First-principles data

| Crystal | Symmetry | observed | Functional | Result |
|---|---|---|---|---|
| tetragonal CrTiO₄ | I4₁/amd, #141 | - | r2SCAN+U | ρ 5.09 g/cm³; E_hull (compound itself excluded from the hull) 280 meV/atom |
| Cd2PI | I-42d | - | r²SCAN | ρ 4.93 g/cm³; E_hull (compound itself excluded from the hull) -14 meV/atom; E_coh per atom 2.09 eV/atom |
| Sr3CoSb2O9 | C2/m | - | r2SCAN+U+rVV10 | ρ 6.19 g/cm³; E_hull (compound itself excluded from the hull) -23 meV/atom |
| monoclinic Hg₂InBi₅ | Cm, #8 | - | r2SCAN+rVV10 | ρ 10.77 g/cm³; E_hull (compound itself excluded from the hull) 106 meV/atom; E_coh per atom 2.01 eV/atom; electronic DOS g(EF) 0.37 per eV per atom |
| tetragonal Y₄Cu₂AuSb₈ | I-42m, #121 | - | r2SCAN+rVV10 | ρ 7.59 g/cm³; E_hull (compound itself excluded from the hull) 33 meV/atom; E_coh per atom 4.20 eV/atom; electronic DOS g(EF) 0.28 per eV per atom |
| orthorhombic Ca₂FeCrO₅ | Pnma, #62 | - | r2SCAN+U | ρ 4.06 g/cm³; E_hull (compound itself excluded from the hull) 10 meV/atom |
| orthorhombic Pd₂Se₃ | Pmmn, #59 | - | optB86b-vdW | ρ 6.31 g/cm³; E_hull (compound itself excluded from the hull) 56 meV/atom; electronic DOS g(EF) 0.11 per eV per atom |
| SrCa(O2)2 | C2/m | - | r²SCAN | ρ 4.09 g/cm³; E_hull (compound itself excluded from the hull) 48 meV/atom; E_coh per atom 4.60 eV/atom |
| tetragonal CaIn₂Bi | P4/nmm, #129 | - | r2SCAN+rVV10 | ρ 6.66 g/cm³; E_hull (compound itself excluded from the hull) 92 meV/atom; E_coh per atom 2.92 eV/atom; electronic DOS g(EF) 0.38 per eV per atom |
| CaTa2Ru3 | P-3m1 | - | r²SCAN | ρ 11.89 g/cm³; E_hull (compound itself excluded from the hull) 125 meV/atom; E_coh per atom 6.37 eV/atom; electronic DOS g(EF) 0.22 per eV per atom |
| SrCa3Sn4O12 | Pm | - | r²SCAN | ρ 5.76 g/cm³; E_hull (compound itself excluded from the hull) 8 meV/atom; E_coh per atom 5.25 eV/atom |
| cubic GdCu₆O₈I | Fm-3m, #225 | - | r2SCAN+U | ρ 6.56 g/cm³; E_hull (compound itself excluded from the hull) 44 meV/atom; electronic DOS g(EF) 0.21 per eV per atom |
| trigonal Ga₃SiCN₃ | P3m1, #156 | - | r²SCAN | ρ 5.45 g/cm³; E_hull (compound itself excluded from the hull) 82 meV/atom; E_coh per atom 4.94 eV/atom |
| MgPd5 | R32 | - | r²SCAN | ρ 10.19 g/cm³; E_hull (compound itself excluded from the hull) 23 meV/atom; E_coh per atom 4.01 eV/atom; electronic DOS g(EF) 1.24 per eV per atom |
| orthorhombic SrTm₂O₄ | Pnma, #62 | - | r²SCAN | ρ 8.31 g/cm³; E_hull (compound itself excluded from the hull) -20 meV/atom |
| orthorhombic ZrGe₂ | Cmcm, #63 | - | r²SCAN | ρ 7.16 g/cm³; E_hull (compound itself excluded from the hull) -44 meV/atom; electronic DOS g(EF) 0.26 per eV per atom |
| orthorhombic Ti₃MoGa₂ | Cmmm, #65 | - | r²SCAN | ρ 6.73 g/cm³; E_hull (compound itself excluded from the hull) -28 meV/atom; E_coh per atom 4.71 eV/atom; electronic DOS g(EF) 0.29 per eV per atom |
| Ti4WC5 | R-3m | - | r²SCAN | ρ 7.12 g/cm³; E_hull (compound itself excluded from the hull) 48 meV/atom; E_coh per atom 7.27 eV/atom; electronic DOS g(EF) 0.20 per eV per atom |
| Ca2AlTiO5 | Ima2 | - | r²SCAN | ρ 3.56 g/cm³; E_hull (compound itself excluded from the hull) 30 meV/atom; E_coh per atom 6.22 eV/atom; electronic DOS g(EF) 0.15 per eV per atom |
| C15 CaNi2 | Fd-3m | - | r²SCAN | ρ 5.83 g/cm³; E_hull (compound itself excluded from the hull) -4 meV/atom; E_coh per atom 3.91 eV/atom; electronic DOS g(EF) 0.73 per eV per atom |
| rock salt YSb | Fm-3m, #225 | density = 5.97 g/cm³ (298 K), cohesive energy = 911 kJ/mol (heats of formation) | r²SCAN | ρ 5.84 g/cm³; E_hull (compound itself excluded from the hull) -309 meV/atom; E_coh per atom 4.73 eV/atom; electronic DOS g(EF) 0.11 per eV per atom |
| V4O9 | Pnma | density = 3.77 g/cm³ (orthorhombic, X-ray density) | r²SCAN | ρ 3.85 g/cm³; E_hull (compound itself excluded from the hull) 7 meV/atom; E_coh per atom 5.96 eV/atom; electronic DOS g(EF) 0.11 per eV per atom |
| monoclinic Ti₃NbO₈ | P2/m, #10 | - | r2SCAN+rVV10 | ρ 4.72 g/cm³; E_hull (compound itself excluded from the hull) 9 meV/atom; E_coh per atom 6.93 eV/atom; electronic DOS g(EF) 0.39 per eV per atom |
| PbPdF4 | I4/mcm | density = 6.92 g/cm³ (KBrF4 type, X-ray) | optB86b-vdW | ρ 6.83 g/cm³; E_hull (compound itself excluded from the hull) -16 meV/atom |
| LaYMg6 | R-3m | - | r²SCAN | ρ 3.08 g/cm³; E_hull (compound itself excluded from the hull) 4 meV/atom; E_coh per atom 2.41 eV/atom; electronic DOS g(EF) 0.46 per eV per atom |
| monoclinic Na₂Tl₄Pb₃ | C2/m, #12 | - | r²SCAN | ρ 9.45 g/cm³; E_hull (compound itself excluded from the hull) 9 meV/atom; E_coh per atom 2.22 eV/atom; electronic DOS g(EF) 0.41 per eV per atom |
| M-TbTaO₄ | - | - | r²SCAN | ρ 9.04 g/cm³; E_hull (compound itself excluded from the hull) -66 meV/atom |
| Li2Cu2MgSi4O12 | P-1 | - | r2SCAN+U | ρ 3.63 g/cm³; E_hull (compound itself excluded from the hull) 10 meV/atom |
| orthorhombic Ca₂Cu₃AlGe₄ | C222, #21 | - | r²SCAN | ρ 5.50 g/cm³; E_hull (compound itself excluded from the hull) 2 meV/atom; E_coh per atom 3.93 eV/atom; electronic DOS g(EF) 0.20 per eV per atom |
| cubic CdZn₃O₄ | P-43m, #215 | - | r²SCAN | ρ 6.02 g/cm³; E_hull (compound itself excluded from the hull) 52 meV/atom; E_coh per atom 3.57 eV/atom |
| tetragonal CuHg₂BSe₄ | I-42m, #121 | - | r2SCAN+rVV10 | ρ 7.36 g/cm³; E_hull (compound itself excluded from the hull) 78 meV/atom; E_coh per atom 3.00 eV/atom |
| cubic Zn₄SeS₃ | P-43m, #215 | - | r2SCAN+rVV10 | ρ 4.51 g/cm³; E_hull (compound itself excluded from the hull) 8 meV/atom; E_coh per atom 3.26 eV/atom |